Calculated properties

At the ωB97M-V//PBE0-D3(BJ) level, the gas-phase reaction MoO2(Me-amd)2 + H2 → MoO2H(Me-amd) + HMe-amd (Me-amd: N,N'-dimethylacetamidinato) (remark: not checked against measurements) shows an activation enthalpy at 298 K (one step, from separated reactants) of 119.2 kJ/mol, a Gibbs energy of activation at 298 K and 1 bar (one step, from separated reactants) of 159 kJ/mol, a Gibbs energy of activation at 500 K and 1 bar (one step, from separated reactants) of 185 kJ/mol and a Gibbs energy of activation at 700 K and 1 bar (one step, from separated reactants) of 213 kJ/mol.
According to r2SCAN, an Rh atom occupying an Ti site in amorphous Ti42Si8N50 (mean value over the sites sampled) (remark: not checked against measurements; a learned potential made the glass; some hops don't start from their lowest state; some hops differ from the host atom's; sites were chosen for an easy hop of the host's atom) has a binding energy to a neighbouring Ti vacancy (positive if they attract) of -0.15 eV.
At the r²SCAN ΔSCF on r²SCAN+rVV10 geometries level, a C atom (in C6H16NSi; bonded to 3 H and C; one of 4 alike) of reacted SiH3(NiPr2) (split into C6H16NSi (on Ga and O) and H (on Zn)) on clean a-InGaZnO4 slab (at a coverage of 0.86/nm²) (remark: its lab check passed, but had no case like this; one small patch, and a learned potential made the glass; other products may be lower) shows a core-level C 1s binding energy (from the vacuum level of the adsorbate-free surface, calibrated to one measured line) of 290.77 eV.
According to ωB97M-V//ωB97X-D3(BJ), the gas-phase oxidative addition Pt(CH3)2(cod) + NH3 → PtH(CH3)2(NH2)(cod) (cod: 1,5-cyclooctadiene) (remark: this method missed its lab check on activation energies) has an activation enthalpy at 298 K (from separated reactants, singlet path) of 198.0 kJ/mol.
According to transition-state theory on rev-vdW-DF2//r²SCAN+rVV10 (no better than guessing on published processes), the initial uptake of (benzene)(1,3-cyclohexadiene)ruthenium after the inhibitor bis(dimethylamino)dimethylsilane (100 Pa; a full layer wherever it stays) on bare TiN(100) versus amorphous SiO2 with 4.1 OH per nm² (10 Pa precursor partial pressure) (remark: this method missed its lab check on sticking probabilities; first steps on ideal surfaces, not a film's selectivity; one patch of a glass that a learned potential made; the limits are for a further step that takes 1 s or no time; the slab has a lower form; this approach missed its lab check on selectivity; uptake on SiO2 is rough; uptake on TiN(100) is rough) has a lower limit of log10 of the uptake rate on TiN(100) over that on SiO2 (150 °C) of 24.8, a lower limit of log10 of the uptake rate on TiN(100) over that on SiO2 (250 °C) of 21.1, a upper limit of log10 of the uptake rate on TiN(100) over that on SiO2 (150 °C) of 30.5 and a upper limit of log10 of the uptake rate on TiN(100) over that on SiO2 (250 °C) of 28.3.
According to transition-state theory on HSE06-D3(BJ)//r²SCAN+rVV10, the reaction Be (adatom) + In (top layer) → Be (top layer) + In (adatom) (an adatom's exchange into the top layer) on clean (10-10)-oriented InN surface (1.61 nm² slab cell) (remark: not checked against measurements; a carrier lies partly on the slab's underside; its electronic state is in doubt) has a log10 of the rate constant of crossing the barrier in s⁻¹ (400 °C) of 8.2, a log10 of the rate constant of crossing the barrier in s⁻¹ (550 °C) of 9.0 and a log10 of the rate constant of crossing the barrier in s⁻¹ (700 °C) of 9.6.
According to r²SCAN+rVV10, CH3F adsorbed on bare W(110) (coverage 0.88 per nm², intact) has a shortest bond from adsorbate F to surface W of 2.35 Å, a largest change in C-F bond length on adsorption of 0.041 Å and a largest change in C-H bond length on adsorption of -0.003 Å.
At the r2SCAN level, layered hexagonal (held flat) AlN with Zn on 12.5% of the cation sites and Si on 12.5% of the cation sites (stress-free, one quasi-random Al36Zn6Si6N48 cell) (remark: the same calculation in HSE06 missed its lab check) shows a calculated band gap (counting any defect levels) of 2.7 eV.
According to r²SCAN+rVV10, the reaction O-H* + Hf(NMe2)4 → O-Hf(NMe2)3* + HNMe2 (Hf(NMe2)4 = tetrakis(dimethylamido)hafnium) on hydroxylated monoclinic ZrO2(-111), with 4.5 bridging OH per nm² (1.33 nm² cell) (remark: this method missed its lab check on barriers) has a transition-state energy (relative to the separated reactants) of -2.47 eV.
At the a collision-limit estimate on PBE0-D3(BJ) level, the gas-phase reaction PbCl3 → PbCl2 + Cl (remark: not checked against measurements) shows a log10 of an upper bound on the high-pressure rate constant in s⁻¹ (200 °C) of 3.4, a log10 of an upper bound on the high-pressure rate constant in s⁻¹ (300 °C) of 5.7 and a log10 of an upper bound on the high-pressure rate constant in s⁻¹ (400 °C) of 7.2.
At the ωB97M-V//ωB97X-D3(BJ) level, gaseous NH (name: imidogen) shows a N 2p share of the orbital emptied by vertical ionization of 99 % and a root-mean-square radius of the orbital emptied by vertical ionization of 0.9 Å.
According to harmonic transition-state theory on optB88-vdW//rev-vdW-DF2, the surface reaction RuO2_ads → RuO_ads + O_ads on Ru(0001) with 3.9 × 10¹⁴ cm⁻² of preadsorbed C (simulation cell of 1.02 nm² in the surface plane) (remark: the same calculation in rev-vdW-DF2 missed its lab check on clean surfaces' barriers; the search may have missed a lower arrangement of the layer) has a log10 of the forward rate constant in s⁻¹ (200 °C) of 9.2, a log10 of the forward rate constant in s⁻¹ (300 °C) of 9.9 and a log10 of the forward rate constant in s⁻¹ (400 °C) of 10.3.